Computed values

Task: estimate the r2SCAN on r2SCAN+rVV10 geometries result for a surface Al atom (bonded to 6 O; 1.5 Å below the surface's top heavy atom; one of 5 alike) of hydroxylated α-Al2O3(1-102) (4.1 terminal OH/nm², 4.1 bridging OH/nm²).
Answer: ground-state q_Bader(Al) 2.52 e and Bader charge of Al with the core hole (hole charge included) 2.96 e

Task: estimate the DFT-r2SCAN result for a pair made of a substitutional silicon impurity at the aluminum site and a substitutional oxygen impurity at the nitrogen site (SiAl–ON) in wurtzite aluminium nitride (charge 0, atom: Al with 1 O at 1.81 Å and 3 N at 1.89 to 1.91 Å, 1.8 Å from the defect).
Answer: Al Bader charge q (ground state) 2.41 e and Al Bader charge variation ΔQ with respect to the perfect lattice 0.01 e

Task: estimate the r2SCAN on r2SCAN+rVV10 geometries result for an Al atom (in C2H5Al; bonded to 2 C, and to 2 O of the surface) of the adsorbed product of the step O-AlMe2* + H → O-AlMe(CH2)* + H2 (earlier: AlMe3 monomer binds at O-H and loses Me as CH4) on α-cristobalite SiO2(101) slab with single (Q3) silanols at a coverage of 4.9 nm⁻² (coverage = 0.61/nm2) (remark: the product may have lower forms).
Answer: ground-state q_Bader(Al) 2.38 e, Bader charge of Al with the core hole (hole charge included) 2.62 e and extra electrons in the adsorbate's Bader volumes with the core hole relative to the ground state (overestimate of charge transfer) 0.24

Task: estimate the r2SCAN on r2SCAN+rVV10 geometries result for a surface Al atom (bonded to 6 Ni and 3 Al, and to O of the adsorbate; 0.2 Å above the adsorbate-free surface's top heavy atom; one of 2 alike) beside intact adsorbed CO2 on clean NiAl(110) slab (coverage = 1.08/nm2) (remark: at best metastable, as a reacted form is lower).
Answer: ground-state q_Bader(Al) 1.84 e and Bader charge of Al with the core hole (hole charge included) 0.59 e